First-principles data

β-Si3N4(10-10) with 4.5 NH2 and 4.5 NH per nm², after replacing 1.5 NH2 per nm² by F, 1.32 nm² cell by HSE06//r2SCAN+rVV10 → ΔE_vac vs. the unmodified surface (referenced to the potential deep in the slab) 0.42 eV
the gas-phase reaction Ru(Me-amd)2(CO)2 → Ru(Me-amd)(CO)2 + Me-amd, Me-amd: N,N'-dimethylacetamidinato by a collision-limit estimate on PBE0-D3(BJ) (remark: not checked against measurements) → log10 of an upper bound on the high-pressure rate constant in s⁻¹ at 400 °C -0.9
zircon (ZrSiO4), (V_{O} + V_{O}) complex, q = -3, S = 1/2, approximately C1 symmetry by r2SCAN on HSE06 geometries → total oxygen spin population 0.20 electrons, total silicon spin population 0.07 electrons, total zirconium spin population 0.73 electrons
amorphous Si2N2O with 1.7 NH2, 3.4 OH and 3.4 NH per nm², etch step (*N)(*O)2Si(NH2) + HF(g) + NH3(g) → (*N)(*O)2SiF + NH3(g) + NH3(g) (HF replacing NH2, with NH3 as the proton's relay), at the Si that starts bonded to O at 1.63, O at 1.64, N at 1.71 and N at 1.72 Å, whose 1.71 Å bond breaks, 1.18 nm² cell by RPBE//r2SCAN+rVV10 (remark: not checked against measurements; its edge-sharing tetrahedra may be unusually reactive; one patch of a glass that a learned potential made; one site of one small amorphous model; the surface is metastable, as it has a lower form) → ΔE (separated reactants → separated products) -0.95 eV, energy of reaction from infinitely separated reactants to surface-bound products prior to desorption -1.47 eV, ΔE_des for removal of both gas-phase products 0.53 eV
bare (-111) surface of monoclinic HfO2, surface O atom (bonded to 2 Hf, and to Si of the adsorbate; level with the adsorbate-free surface's top heavy atom) beside intact adsorbed Si2H6, at a coverage of 0.76/nm² by PBEsol ΔSCF on r2SCAN+rVV10 geometries (remark: its lab check passed, but had no case like this; at best metastable, as a reacted form is lower) → BE(O 1s) relative to E_vac of the surface prior to adsorption (single-line experimental calibration) 535.55 eV, O 1s BE shift from the substrate signal -0.10 eV
hydroxylated α-cristobalite SiO2(101) (single silanols, 4.9 OH/nm²), Ni atom (in H3N2Ni; bonded to 2 N, and to 2 O of the surface) of the adsorbed product of the step O-Ni(acac)* + N2H4 → O-Ni(NHNH2)* + Hacac (earlier: Ni(acac)2 binds at O-H and loses acac as Hacac), at a coverage of 0.61/nm² by r2SCAN on r2SCAN+rVV10 geometries (remark: the product may have lower forms) → ground-state QTAIM charge of Ni 0.86 e
bare Ge(100), with buckled dimers (p(2×2)), band of the umbrella of CH3 bonded to N (4 modes per cell) at the reacting site after the step Hf(NEtMe)4 → Hf(NEtMe)3* + NEtMe*, 1.3 nm² cell by rev-vdW-DF2 (remark: the product may have lower forms) → harmonic vibrational frequency (intensity-weighted average) 1383 cm^-1
HfF4(-111), reaction Hf* + 4 F* + 2 SiH4(g) → Hf vacancy + HfH2F2(g) + 2 SiH3F(g) at a top Hf atom (originally bonded to 6 F), 1.78 nm² surface cell by ωB97M-V//r2SCAN+rVV10 (remark: r2SCAN+rVV10 missed its lab check on which materials etch) → overall ΔE per removed atom 4.94 eV
decomposition of surface-bound O3 to surface-bound O2 and O on Rh(211) with 2.8 coadsorbed CH2CHCH2 per nm², surface cell area 1.07 nm² by harmonic transition-state theory on r2SCAN+rVV10//rev-vdW-DF2 (remark: the same calculation in rev-vdW-DF2 missed its lab check on clean surfaces' barriers; an adsorbed state may be short-lived; it may split as it lands; the layer rearranges into a higher form than its reference, and a lower one may exist; no saddle, as the path falls straight to the products; the slab's lower magnetic state isn't used) → log₁₀ of the forward rate constant k_f (s⁻¹) at 200 °C 13.0, log₁₀ of the forward rate constant k_f (s⁻¹) at 300 °C 13.1, log₁₀ of the forward rate constant k_f (s⁻¹) at 400 °C 13.1
Ru(C6H6)(tmm) adsorbed on Ru(0001) precovered with 10.1 O per nm², 1.59 nm² cell, tmm: trimethylenemethane by rev-vdW-DF2 → net adsorbate charge (Bader partitioning of the electron density) 0.46 e, work function change upon adsorption, ΔΦ -1.80 eV, highest harmonic wavenumber of the adsorbate 3138 cm^-1
AuAl2 in Fm-3m, free-standing 0.42 nm thick (110) film, 2 atomic layers, 300 K, current along [1-10] by PBEsol on rescaled r2SCAN geometries (remark: not checked against measurements) → ballistic conductance per unit width for a Fermi level shift of -0.2 eV 3.79 G₀/nm, ballistic conductance per unit width for a Fermi level shift of -0.1 eV 3.56 G₀/nm, ballistic conductance per unit width for a Fermi level shift of +0.1 eV 3.33 G₀/nm, ballistic conductance per unit width for a Fermi level shift of +0.2 eV 4.13 G₀/nm
single interstitial Ni atom in a-La2Hf2O7, mean of per-cell minimum-energy sites by PBEsol on r2SCAN geometries (remark: not checked against measurements; a learned potential made the glass) → (3+/2+) thermodynamic transition level above the valence band edge 0.69 eV, (2+/+) thermodynamic transition level above the valence band edge 1.20 eV, (+/0) thermodynamic transition level above the valence band edge 1.83 eV, (0/-) thermodynamic transition level above the valence band edge 3.43 eV
decomposition of surface-bound N2H4 to surface-bound NH2NH and H on Mo(110) with 3.6 coadsorbed PF3 per nm², surface cell area 1.12 nm² by RPBE//rev-vdW-DF2 (remark: not checked against measurements) → reaction energy with each species adsorbed separately -1.06 eV
Si vacancy near the pseudomorphic Si/Si0.75Ge0.25(001) interface, 7.4 Å into Si from interface 1, 4-fold Si-coordinated site by TASK (remark: one site in one model; the same calculation in HSE06 missed its lab check) → U_eff (q = +1) 0.07 eV, U_eff (q = 0) 0.66 eV, U_eff (q = -1) 0.16 eV
amorphous In-Ga-Zn-O (In:Ga:Zn = 2:1:3), Zn atom (bonded to 5 O; 3.12 Å from the defect) at an O vacancy holding one H (charge +1; as H on metal; the missing O was bonded to 4 In; nearest metals In at 2.1 Å, In at 2.2 Å, In at 2.4 Å, In at 2.7 Å and Zn at 3.0 Å) by HSE06 on r2SCAN geometries (remark: such values missed their lab check; a learned potential made the glass) → ⁶⁷Zn quadrupole coupling constant (C_Q) 9.1 MHz
As dangling bond (backed by one As, one Ga and one In) with added S near the interface of Al2O3 on As-terminated In0.5Ga0.5As(001), 0.9 Å deep in In0.5Ga0.5As, interface 1, top As-terminated In0.5Ga0.5As(001)/Al2O3 interface by TASK (remark: one site in one model; one charge is only metastable; a lower structure may be missing; the passivant also bonds to other atoms; includes a wider rearrangement of the stack; the same calculation in HSE06 missed its lab check) → (+1/0) charge transition level above the VBM of In0.5Ga0.5As -0.30 eV, (+1/-1) charge transition level above the VBM of In0.5Ga0.5As -0.38 eV, (0/-1) charge transition level above the VBM of In0.5Ga0.5As -0.47 eV
fluorinated bixbyite Y2O3(111), with 3.1 bridging F per nm², C atom (in C5HF6O2; bonded to H and 2 C) of reacted hexafluoroacetylacetone (enol) (split into C5HF6O2 (on Y) and H (on O)), coverage 0.52 per nm² by PBEsol ΔSCF on r2SCAN+rVV10 geometries (remark: not checked against measurements; other products may be lower; less sure, as electrons probably drifted into a level that the hole pulls down) → C 1s binding energy shift vs. C bound to H and 2 C in gaseous hexafluoroacetylacetone -1.89 eV
amorphous InGaZnO4, Zn atom (with a share of the trapped electrons; neighbours O at 1.94, 1.99 and 1.99 Å; nearest metal In at 2.58 Å; 2.2 Å from the defect) at an O vacancy with one H 2.7 Å away (charge -1; as H on metal; the missing O was bonded to 1 In and 3 Zn; the metals nearest to the vacant site are In at 1.4 Å, Zn at 2.2 Å, Zn at 2.4 Å, Zn at 3.0 Å and In at 3.2 Å) by LAK on r2SCAN geometries (remark: such values missed their lab check; a learned potential made the glass; metals trap two of the electrons, and in HSE06 such forms are almost never as stable as charge +1; includes a lasting rearrangement of the glass) → ⁶⁷Zn quadrupole coupling constant (C_Q) 11.5 MHz, asymmetry parameter η of the electric field gradient tensor 0.32
amorphous In-Zn-O with In:Zn = 1:2, O atom (neighbours Zn at 1.91 Å (which has 4 O), Zn at 1.93 Å (4 O), In at 2.15 Å (5 O); 3.14 Å from the defect) at an O vacancy (charge +2; the missing O was bonded to 1 In and 3 Zn; nearest metals Zn at 2.5 Å, In at 2.8 Å, Zn at 2.9 Å, Zn at 3.0 Å and Zn at 3.1 Å) by r2SCAN with half a core hole (remark: such values missed their lab check; a learned potential made the glass) → change in oxygen K-edge X-ray absorption onset energy from that of the same atom without the defect -0.17 eV, O K-edge absorption centroid shift relative to the same atom without the defect 0.17 eV
NiSi2 in Fm-3m, Al diffusion by exchange with a vacancy, occupying the Si lattice site, associated with a missing Si atom by optB86b-vdW on r2SCAN geometries (remark: the same calculation in r2SCAN missed its lab check; an upper bound) → activation energy of diffusion at a fixed vacancy concentration 1.29 eV
α-Al2O3 in R-3c, (F_{O} + Zn_{Al}) complex, charge -1, spin 1/2, about C1 symmetry, nucleus: Al with 5 O at 1.81 to 2.02 Å and 1 F at 2.10 Å, 2.84 Å from the atom with the most spin by DD-PBE0 on HSE06 geometries (remark: this charge is never the stable one) → ²⁷Al C_Q -6.02 MHz, local spin population from Voronoi analysis 0.034 electrons
gaseous LaCp2H, name: bis(cyclopentadienyl)hydridolanthanum by B2GP-PLYP-D3(BJ)//ωB97X-D3(BJ) (remark: not checked against measurements) → vertical IE 7.76 eV, adiabatic ionisation potential (AIP) for forming the rearranged cation 6.52 eV, vertical electron affinity 0.37 eV, adiabatic EA 0.49 eV, first VDE of the corresponding monoanion 0.49 eV
polar orthorhombic (Pca21) HfO2 with Ca on 6.25% of the cation sites and Ta on 12.5% of the cation sites, stress-free, one quasi-random Hf26Ta4Ca2O64 cell by r2SCAN+rVV10 (remark: not checked against measurements; the atoms moved further after the cell was relaxed, which leaves some stress) → ε_∞ (mean) 4.79
CuBe in Pm-3m, pure shear stress on the (110) plane in the [001] direction by RPBE (remark: the same calculation in r2SCAN missed its lab check; in r2SCAN an instability sets in before the peak) → theoretical shear strength at the first true-stress peak 15.5 GPa
gaseous ZnMe2(SMe2), name: (dimethyl sulfide)dimethylzinc by G0W0@ωB97X-D3(BJ)//ωB97X-D3(BJ) (remark: not checked against measurements) → electron binding energy of occupied level 8, numbered downward from the highest with degenerate levels taken together 14.9 eV, electron binding energy of occupied level 9, numbered downward from the highest with degenerate levels taken together 15.2 eV, electron binding energy of occupied level 10, numbered downward from the highest with degenerate levels taken together 15.6 eV, electron binding energy of occupied level 11, numbered downward from the highest with degenerate levels taken together 15.6 eV, electron binding energy of occupied level 12, numbered downward from the highest with degenerate levels taken together 15.7 eV, electron binding energy of occupied level 13, numbered downward from the highest with degenerate levels taken together 15.8 eV
pristine palladium (111) substrate, surface Pd atom (bonded to H and 9 Pd; level with the adsorbate-free surface's top heavy atom; one of 6 alike) beside reacted AsH3 (split into As (on Pd) and 3 × H (on Pd)), at a coverage of 0.95/nm² by r2SCAN ΔSCF on r2SCAN+rVV10 geometries (remark: its lab check passed, but had no case like this; other products may be lower) → E_B(Pd 3d5/2) (E_F = 0, calibrated to one experimental line) 335.11 eV, Pd 3d5/2 BE shift from the substrate signal 0.02 eV, initial-state contribution to the Pd 3d5/2 core-level shift relative to the substrate peak -0.27 eV, final-state contribution to the Pd 3d5/2 core-level shift relative to the substrate peak 0.29 eV
c-In2O3, (Ga_{In} + N_{O}) complex, charge +3, C1 symmetry, local vibrational mode: the only one, mainly a stretch of O-N by PBEsol at r2SCAN's lattice (remark: its lab check passed, but had no case like this) → harmonic wavenumber 1412 cm^-1
Nb/Ir(111) (single adatom, B step, triangular microfacet) by transition-state theory on PBEsol with r2SCAN+rVV10's prefactor (remark: the same calculation in r2SCAN+rVV10 missed its lab check on barriers) → per-path rate constant for adatom hopping on the terrace at 25 °C 21000 s⁻¹, per-path rate constant for adatom hopping on the terrace at 100 °C 910000 s⁻¹, per-path rate constant for adatom hopping on the terrace at 250 °C 6.8e+07 s⁻¹, per-path rate constant for adatom hopping on the terrace at 400 °C 7.4e+08 s⁻¹
wurtzite GaN in P63mc, Mn on Ga's site next to interstitial F, charge +1, spin 1, about Cs symmetry, nucleus: Ga with 4 N at 1.93 to 2.02 Å, 3.23 Å from the atom with the most spin by DD-PBE0 on HSE06 geometries (remark: may be spin-contaminated) → C_Q(⁶⁹Ga) 20.7 MHz, local spin population from Voronoi analysis 0.008 electrons
H-covered InN(0001) surface, reaction AlCH3(g) + H* → AlH(CH3)* (insertion in a surface bond) at a surface In atom, H on 3 of every 4 surface atoms, 1.30 nm² slab cell by r2SCAN+rVV10 (remark: a carrier lies partly on the slab's underside) → Bader atomic charge Q(In) of the reacting atom in the transition-state structure 0.89 e, Bader atomic charge Q(H) of the reacting atom in the transition-state structure -0.70 e, Bader atomic charge Q(Al) of the reacting atom in the transition-state structure 2.25 e
amorphous Ga-Zn-O with Ga:Zn = 5:1, O atom (bonded to 3 Ga; 2.88 Å from the defect) at an O vacancy holding two H (charge +2; as one H on metal and a hydroxyl; the missing O was bonded to 2 Ga and 1 Zn; nearest metals Ga at 1.8 Å, Ga at 2.1 Å, Zn at 2.5 Å, Ga at 2.9 Å and Ga at 3.1 Å) by r2SCAN (remark: such values missed their lab check; a learned potential made the glass) → ¹⁷O quadrupolar coupling constant C_Q 5.82 MHz, asymmetry parameter η of the electric field gradient tensor 0.24
lone Au adatom at a square-microfaceted A step on Re(0001) by transition-state theory on r2SCAN+rVV10 (remark: this method missed its lab check on barriers) → Γ_hop per path for step descent at 25 °C 1.2e+09 s⁻¹, Γ_hop per path for step descent at 100 °C 4.7e+09 s⁻¹, Γ_hop per path for step descent at 250 °C 2.3e+10 s⁻¹, Γ_hop per path for step descent at 400 °C 5.6e+10 s⁻¹